Calculated properties

Calculations on ZnBi2 [P-3m1, #164] (+5.4% shear strain between [1-100] and [0001]) with HSE06 yield a mean magnitude of the group velocity on the Fermi surface of 8.346 10⁵ m/s.

With AM05, we obtain for Np [P4/nmm] (+3% biaxial strain in the (001) plane, other dimensions held) (remark: doubtful) a mean magnitude of the group velocity on the Fermi surface of 1.757 10⁵ m/s.

Calculations on ordered BaZn0.5Mg0.5 [Imm2, #44] (on the lattice of Ba2ZnAl) with r²SCAN yield a mean magnitude of the group velocity on the Fermi surface of 3.588 10⁵ m/s.

With r²SCAN, we obtain for CuInSTe [R3m] (remark: doubtful) a mean magnitude of the group velocity on the Fermi surface of 3.554 10⁵ m/s.